Computed values

When Al4ZnAs4S [R3m, #160] is calculated with SG4, the wavenumber of the lowest-lying optical phonon at the Brillouin zone centre (negative if imaginary) is 48.34 cm-1.
When Pd4Mo [I4/m, #87] is calculated with MEAM (force field), the cell volume per atom is 14.8 Å3/atom.
When PtSnS4 [Imma, #74] is calculated with GGA-PBEsol, the cell volume per atom is 21.9 Å3/atom.
When MgSe2 [Pa-3] (on the lattice of MgTe2) is calculated with PBEsol+SOC, the conduction-band effective mass is 0.62 mₑ.
When Tl2PbCaSe2Br2 [R3m, #160] is calculated with r2SCAN+rVV10, the calculated E_g^dir is 1.658 eV.
We ran EAM (force field) on Pd2Pt7 [P-31m, #162] and found that its stiffness matrix element C44 is 57.26 GPa, its isotropic Poisson ratio (VRH) is 0.394, its longitudinal wave velocity of the polycrystalline aggregate is 4.334 km s⁻¹, its polycrystalline transverse sound velocity is 1.811 km s⁻¹ and its θ_D^el is 247.8 K.
When MnFe5CoGe [P2/m] (+3% biaxial strain in the (100) plane, other dimensions held) is calculated with r²SCAN, the spin polarisation near the Fermi level is -38.83 %, the max. atomic spin moment m_s is 3.055 μB, the elastic strain energy is 24.58 meV per atom and the direction-averaged in-plane stress σ_ip (positive for tension) is 10.17 GPa.
When InCu2Co3 [C2/m, #12] is calculated with TM, the magnetic moment per atom is 0.76 Bohr magnetons per atom.
When β-tungstic oxide [Pbcn, #60] (+3.6% strain along [001], no Poisson relaxation) is calculated with r²SCAN, the conduction-band effective mass is 0.40 mₑ. As measured, unstrained WO3 (P21/c) has an electron mass of 0.9 m_e (298 K, approximate value).
When AuHf4GeC2 [P-6m2, #187] is calculated with r2SCAN+SOC, the cell volume per atom is 16.1 Å3/atom.
When monoclinic aluminium niobate ([100]–[010] shear strain: +3%) is calculated with HSE, the avg. NN distance r_NN is 1.854 Å, the shortest center-to-vertex distance in the Nb coordination polyhedron is 1.780 Å and the distance from niobium to the furthest atom in its first coordination sphere is 2.305 Å.
We ran r²SCAN on CsLaGe2O6 [P4/mmm] (on the lattice of CsLaSn2O6) and found that its avg. NN distance r_NN is 2.210 Å and its average Ge-site bond length (6 nearest neighbors) is 2.074 Å.